DFT results

- Pb3GeSSe2Te, sheet, -0.75% uniaxial strain along a shortest lattice vector: PET-MAD-S 1.6 (machine-learned potential) strain energy 0.247 meV atom⁻¹, σ2D (uniaxial, tensile positive) -0.192 N/m
- PbCdSe2 (lead cadmium selenide) (R-3m): PET-MAD-S 1.6 (machine-learned potential) atomic volume 26.1 Å³ per atom
- InGaAl2O6 (indium gallium aluminum oxide) (R3), under biaxial strain of +0.5% in the (0001) plane: PBE atomic volume 10.1 Å³ per atom
- GaAl2P3 (gallium aluminum phosphide) (P3m1), in the unit cell of GaAl2As3: r²SCAN calculated Eg^dir 1.891 eV